{"formula": "(100)-oriented Sr2TiO3F2 surface", "sg": "P4/nmm, no. 129", "case": "thickness t = 3.8 Å", "xc": "BEEF-vdW", "CBM depth below vacuum [eV]": 2.53}
{"formula": "(110)-oriented Mg2HfO4 surface", "sg": "C2/m, no. 12", "case": "thickness t = 12.6 Å", "xc": "DFT (PBEsol)", "CBM depth below vacuum [eV]": 2.45}
{"formula": "Pb3Sn2Se5", "case": "slab cut parallel to the (010) plane, t_film ≈ 9 Å, surface ∥ parent {100}_cubic, outermost Sn → Ge", "xc": "DFT-LDA", "CBM depth below vacuum [eV]": 4.17}
{"formula": "(100)-oriented AgIBr2 surface", "sg": "C2/m, no. 12", "case": "thickness t = 11.0 Å", "xc": "r2SCAN meta-GGA", "CBM depth below vacuum [eV]": 5.08}